Compound & Symmetry & Case & Method & Remark & Surface energy σ [J/m^2] & experiment \\
\hline
wurtzite GaAs (10-10) & - & 3.4 Å film & r2SCAN meta-GGA & - & 0.50 & GaAs (F-43m): surface energy 0.76 J/m² ((110) face, fracture surface energy) \\
Pd2PtCo3O6 (1 0 0) & C2/m, monoclinic & 4.9 Å film & DFT (PBE) & doubtful: it includes the strain energy of another functional's geometry & 1.61 & - \\
NbSiC2 (11-20) & R3m, rhombohedral & 9.6 Å film & DFT (PBEsol) & - & 1.92 & - \\
rutile-type SiO2 (0 0 1) & - & 5.4 Å film & r2SCAN meta-GGA & doubtful: it includes the strain energy of another functional's geometry & 1.08 & SiO2 (amorphous): mean surface energy 0.26 J/m² (296 K, total surface energy, anhydrous, heat of solution) \\